We ran MACE-MPA-0 (machine-learned potential) on EuCu2Ga2 (space group P4/nmm) and found that its polycrystalline shear modulus in the Voigt-Reuss-Hill approximation is 17.77 GPa, its Hill-averaged Young's modulus is 48.87 GPa, its C11 is 102.2 GPa, its C12 is 35.32 GPa, its C13 is 57.63 GPa and its C33 is 82.67 GPa.